Calculated properties

With r2SCAN, we obtain for Cu4 La1 Pd1 in F$\bar{4}$3m (keeping the LaPt$_4$Pd lattice) a mean distance to the nearest neighbour of 2.796 Å and a mean distance from the Cu site to its 6 nearest neighbours of 2.684 Å.
Calculations on Br4 Cl2 Cs1 Na1 Te1 in C2 with AM05 (remark: doubtful: it includes the strain energy of another functional's geometry) yield a formation energy of -1.10 eV per atom.
With PBEsol, we obtain for BaSrLi4 in Immm a density of states within about 0.2 eV of the Fermi level of 0.738 states/eV per atom, a shear modulus (Hill average) of 6.93 GPa, a Young's modulus (Hill average) of 17.48 GPa, a Poisson's ratio (Hill average) of 0.261, a longitudinal speed of sound in a polycrystal of 3.245 km/s and a transverse speed of sound in a polycrystal of 1.845 km/s.
With PBEsol, we obtain for Li2Ni3Si in R-3m a formation energy of -0.32 eV per atom.
Calculations on Mo1 O6 Sc2 in I$\bar{4}$2m with vdW-DF-cx (remark: doubtful: it includes the strain energy of another functional's geometry) yield a formation energy of -3.12 eV per atom.
With MS0, we obtain for NbGeAs in P4/nmm a volume of 16.6 Å³ per atom.
Calculations on Cu1 Sb1 Sn2 in R$\bar{3}$m with r2SCAN yield a formation energy of 0.17 eV per atom.
With PBEsol, we obtain for niobium diphosphide (NbP$_2$) in C2/m (+1% (001) biaxial strain) a lowest optical phonon at the zone centre (negative if imaginary) of 160.2 cm⁻¹.